GGA-PBEsol gives Pd(Co) in AlCoBe4 (F-43m, No. 216) (1 out of 8) (remark: doubtful: the moment doesn't fit the electron count, so bands are partly filled on this k-mesh) a net spin moment of the cell of 0.518 μB and a largest spin moment on one atom of 0.068 μB.
GGA-PBEsol predicts that Al5GaCo6 (Cmmm, No. 65) has a bulk modulus of 196 GPa.
r²SCAN+SOC predicts that CuRh6Mg5(001) (Immm, No. 71) (13.0 Å slab) (remark: doubtful: it includes the strain energy of another functional's geometry) has a surface energy of 1.7 J/m2.
PBE0 predicts that GaV3O8 (Cm, No. 8) has a largest spin moment on one atom of 0.999 μB.
GGA-PBEsol predicts that Na(Ba) (5-fold site) in Ba2OFAt (C2/m, No. 12) (1 out of 12) has a substitution energy of 4.1 eV.
GGA-PBEsol predicts that AlAuAg7GeSb (Cm, No. 8) has a volume of 17 Å³/atom.
HSE gives Ti4SiC2Sb(11-20) (P-6m2, No. 187) (6.2 Å slab) a density of states within about 0.2 eV of the Fermi level of 0.320 states/eV per atom.
SevenNet-l3i5 (machine-learned potential) gives Zn(Co)× in AlZnCoRh (F-43m, No. 216) (32-site supercell, all Δμ = 0 relative to the elemental phases) a formation energy of 0.2 eV.
GGA-PBEsol predicts that Vac(S)× (3-fold site) in AuSbOS (P21, No. 4) (32-site supercell, all Δμ = 0 relative to the elemental phases) has a formation energy of 1.4 eV.
HSE predicts that GaAlAsSb (R3m) has a mean electron effective mass of 0.08 m_e.
PET-MAD-S 1.6 (machine-learned potential) predicts that SrBa2S3 (P-3m1, No. 164) has an elastic constant C44 of 36.39 GPa, a Poisson's ratio (Hill average) of 0.244, a longitudinal speed of sound in a polycrystal of 4.615 km/s, a transverse speed of sound in a polycrystal of 2.686 km/s and an elastic Debye temperature of 281.7 K.
r²SCAN0 gives NaKRbSb (F-43m, No. 216) a calculated widest gap near the Fermi level of 2.348 eV and a calculated gap between filled and empty levels of 2.348 eV.
PET-OMat-S (machine-learned potential) gives AuZn5 (P-62m) a formation energy of -0.1 eV/atom.
TPSS gives SrN6(010) (Fddd, No. 70) (8.6 Å slab) an electron affinity of 1.8 eV.
MGGAC gives Ga(Si) in thortveitite-type In2Si2O7 (1 out of 8) a net spin moment of the cell of 1.022 μB and a largest spin moment on one atom of 0.394 μB.
r²SCAN+rVV10 predicts that NiSc3C4 (Immm, No. 71) has a formation energy of -0.6 eV/atom.
r²SCAN+SOC predicts that Ir3Cu2 (R-3m) has a density of states within about 0.2 eV of the Fermi level of 0.901 states/eV per atom.
GGA-PBEsol gives In2AuNi (P-3m1, No. 164) a density of states within about 0.2 eV of the Fermi level of 0.419 states/eV per atom, a mean Fermi velocity of 8.626 10⁵ m/s, a shear modulus (Hill average) of 28.09 GPa, a Young's modulus (Hill average) of 77.15 GPa, an elastic constant C11 of 122.6 GPa and an elastic constant C12 of 90.72 GPa.
PET-OMat-S (machine-learned potential) predicts that ZnSc4(101) (I4/mmm, No. 139) (6.4 Å slab) has a surface energy of 1.1 J/m2.
mBEEF gives Vac(K)× in cubic AlLiK2H6 (40-site supercell, all Δμ = 0 relative to the elemental phases) (remark: doubtful: the cell isn't fully relaxed) a formation energy of 3.4 eV.
GGA-PBEsol predicts that Ga(Si) in Pd4Si (Fdd2, No. 43) (1 out of 6) has a lattice constant a of 9.388 Å, a lattice constant b of 11.48 Å, a lattice constant c of 5.445 Å, a mean distance from the doped site to its 8 nearest neighbours of 2.583 Å and a change in volume per atom of -1.165 %.
GGA-PBEsol gives Kr(i)× in Y5TeSe5 (P-1, No. 2) (33 atoms/cell) a density of states within about 0.4 eV of the Fermi level of 0.335 states/eV per atom.
HSE12 predicts that SnVS4(001) (P21/c, No. 14) (9.3 Å slab) has a net magnetic moment of 0.2 μB/atom.
r²SCAN predicts that Sb substituting for Si in V4C2Si (Cmcm) (1 in 6) has a density of states within about 0.4 eV of the Fermi level of 0.594 states/eV per atom.
DFT-LDA predicts that SnCa4P(101) (P4/mmm, No. 123) (16.4 Å slab) has a density of states within about 0.2 eV of the Fermi level of 0.439 states/eV per atom.
N12 predicts that Ni5Fe (Amm2, No. 38) has a density of states within about 0.4 eV of the Fermi level of 1.250 states/eV per atom, a spin polarisation near the Fermi level of -57.85 % and a largest spin moment on one atom of 2.605 μB.
GGA-PBEsol predicts that Vac(Pt)× (site 1 of 3) in Pt4Yb3 (R-3, No. 148) (28-atom cell, Yb-rich growth conditions) has a formation energy of -0.4 eV.
r²SCAN predicts that Na(Mg) in MgTe (F-43m, No. 216) (1 out of 16) (remark: doubtful) has a net spin moment of the cell of 1 μB.
rMS-RPBEl predicts that Cu6NiPt5 (Immm, No. 71) (remark: doubtful: it includes the strain energy of another functional's geometry) has a formation energy of -0.1 eV/atom.
GGA-PBEsol predicts that Ag2RhSr4 (C2/m, No. 12) has a bulk modulus of 28 GPa.
PET-MAD-S 1.6 (machine-learned potential) predicts that ordered InP0.4As0.6 (C2, No. 5) has a lowest optical phonon at the zone centre (negative if imaginary) of 64.88 cm⁻¹.
GGA-PBEsol gives Vac(N)× in TaN (I41md, No. 109) (36 atoms/cell) a calculated gap between filled and empty levels of 0.000 eV.